- MnUBa$_2$S$_5$O (I4mm): SOGGA (remark: doubtful: the cell and its end members may not have kept one structure) formation energy referenced to the Fm$\bar{3}$m phases of Ba$_2$UMnO$_6$ and Ba$_2$UMnS$_6$ -7.967 meV/atom